{"formula": "amorphous HfO2 with 6.7 OH per nm²", "case": "(cyclopentadienyl)indium adsorbed, 1.19 nm² cell", "xc": "r2SCAN+rVV10", "remark": "one patch of a glass that a learned potential made", "shortest distance from the molecule's In to the surface's Hf [Å]": 3.91, "maximum In-C bond elongation upon adsorption [%]": 5, "total Bader charge of the adsorbed molecule [e]": 0.03}
{"formula": "α-cristobalite SiO2(101) with 4.9 Cl per nm²", "case": "reaction Cl* + RuO4 → RuO4Cl* (bound by one of its O in the place of that Cl), 1.63 nm² cell", "xc": "HSE06-D3(BJ)//r2SCAN+rVV10", "remark": "r2SCAN+rVV10 missed its lab check on barriers", "activation barrier from the adsorbed state [eV]": 1.48, "apparent barrier (transition state vs. separated reactants) [eV]": 1.05}
{"formula": "Pt(111) (clean surface)", "case": "reaction HfCl4 → HfCl3* + Cl* at a full inhibitor layer of pyridine (bound by pyridine → C5H4N* + ½ H2; 4.2 per nm²), 1.67 nm² surface unit cell, gas-phase pressure of 10 Pa", "xc": "transition-state theory on r2SCAN+rVV10", "remark": "not checked against measurements; the inhibitors move aside, over an unknown barrier; with estimated vibrations", "Arrhenius activation energy of the surface reaction starting from the adsorbed state at 250 °C [eV]": 1.57, "lg(A/s⁻¹) for the forward reaction of the adsorbed reactant, T = 250 °C": 13.1, "common logarithm of the forward reaction rate coefficient (per second, from the adsorbed state) at 250 °C": -2.0, "common logarithm of the rate coefficient for the reverse process (per second) at 250 °C": 12.1, "log10 of the forward rate per site in s⁻¹ at 250 °C, ignoring the reverse reaction": -9.9}
{"formula": "bare TiN(100)", "case": "reaction LaCp3 → C15H14La* + H* (by C-H scission, on the surface's metal atoms; LaCp3 = tris(cyclopentadienyl)lanthanum) at a full inhibitor layer of aniline (bound by aniline → C6H6N* + ½ H2; 4.5 per nm²), less one molecule per cell,, 1.78 nm² cell", "xc": "optB88-vdW//r2SCAN+rVV10", "remark": "not checked against measurements", "apparent barrier (transition state vs. separated reactants) [eV]": -0.12, "activation barrier from the adsorbed state [eV]": 1.09, "ΔE_TS = E_TS(with inhibitor) − E_TS(without inhibitor), best site on each surface [eV]": -0.03}
{"formula": "amorphous Si3N4 with 4.3 NH2 and 4.3 NH per nm²", "case": "reaction N-[C6H12BO2]* + Hf(NMe2)4 → N-Hf(NMe2)3* + [C6H12BO2]NMe2 (Hf(NMe2)4 = tetrakis(dimethylamido)hafnium) at a full inhibitor layer of pinacolborane (bound by HBpin + H* → BC6H12O2* + H2; 1.7 per nm²), less one molecule per cell,, 1.16 nm² cell", "xc": "r2SCAN+rVV10", "remark": "not checked against measurements; its edge-sharing tetrahedra may be unusually reactive; one patch of a glass that a learned potential made; the slab has a lower form", "apparent barrier (transition state vs. separated reactants) [eV]": 1.09, "reaction energy with the products still adsorbed, referenced to the separated reactants [eV]": 0.30, "reaction energy from the separated reactants to the separated products [eV]": -0.60}
{"formula": "Cu(111) (clean surface)", "case": "Co(CO)3(NO) adsorbed on a full inhibitor layer of aniline (bound by aniline → C6H6N* + ½ H2; 5.4 per nm²), simulation cell cross-section 1.48 nm²", "xc": "r2SCAN+rVV10", "closest approach of the molecule's O to any inhibitor H atom [Å]": 2.66, "precursor Co height above the top non-hydrogen atom of the undisturbed layer [Å]": 4.0, "total Bader charge of the adsorbed molecule [e]": -0.01}
{"formula": "W(110) (clean surface)", "case": "reaction HfCl4 → HfCl3* + Cl* at a full inhibitor layer of aniline (bound by aniline → C6H6N* + ½ H2; 2.7 per nm²), simulation cell cross-section 1.48 nm²", "xc": "rev-vdW-DF2//r2SCAN+rVV10", "remark": "not checked against measurements; from a constrained structure, not a true saddle; the top may be a constrained point on the way into the layer", "apparent barrier (transition state vs. separated reactants) [eV]": -0.48, "ΔE_TS = E_TS(with inhibitor) − E_TS(without inhibitor), best site on each surface [eV]": 2.14}
{"formula": "amorphous Al2O3 film surface with an areal OH density of 7.2/nm²", "case": "reaction O-H* + MoCl5 → O-MoCl4* + HCl at a full inhibitor layer of FC6H4NH2 (bound by FC6H4NH2 + OH* → C6H5NF* + H2O; 3.6 per nm²), less one molecule per cell,, simulation cell cross-section 1.11 nm²", "xc": "optB88-vdW//r2SCAN+rVV10", "remark": "not checked against measurements; one patch of a glass that a learned potential made; the slab has a lower form", "apparent barrier (transition state vs. separated reactants) [eV]": -0.52, "activation barrier from the adsorbed state [eV]": 0.70, "ΔE_TS = E_TS(with inhibitor) − E_TS(without inhibitor), best site on each surface [eV]": 0.71}
{"formula": "Co(0001) (clean surface)", "case": "Co(CO)3(NO) adsorbed, simulation cell cross-section 0.84 nm²", "xc": "transition-state theory on r2SCAN+rVV10", "k_B T² d ln k_des/dT for molecular desorption at 250 °C [eV]": 2.66, "log₁₀ of the Arrhenius prefactor for desorption of the intact molecule, in s⁻¹, at 250 °C": 18.6, "log10 of the first-order rate constant for molecular desorption in s⁻¹ at 150 °C": -13.1, "log10 of the first-order rate constant for molecular desorption in s⁻¹ at 250 °C": -7.0, "log10 of the first-order rate constant for molecular desorption in s⁻¹ at 350 °C": -2.9, "log10 of the first-order rate constant for molecular desorption in s⁻¹ at 450 °C": 0.0}
{"formula": "Ru(0001) (clean surface)", "case": "H2 adsorbed on a full inhibitor layer of diethyl sulfide (bound by Et2S → C2H5S* + C2H5*; 2.5 per nm²), simulation cell cross-section 1.57 nm²", "xc": "rev-vdW-DF2//r2SCAN+rVV10", "remark": "r2SCAN+rVV10 missed its lab check on layers' densities and losses; a bond of the adsorbed molecule is much longer than in the gas; the reference surface relaxed to a lower form", "molecular adsorption energy, E(surface + molecule) − E(surface) − E(molecule) [eV]": -0.40}
{"formula": "Mo native oxide, modeled as a-MoO3 with 4.1 OH/nm²", "case": "tetrakis(dimethylamido)hafnium adsorbed on a full inhibitor layer of butylphosphonic acid (bound by BuPO3H2 + OH* → PC4H10O3* + H2O; 3.4 per nm²), simulation cell cross-section 1.46 nm²", "xc": "r2SCAN+rVV10", "remark": "not checked against measurements; includes a rearrangement of the surface; its electronic state is in doubt; one patch of a glass that a learned potential made", "molecular adsorption energy, E(surface + molecule) − E(surface) − E(molecule) [eV]": -1.40}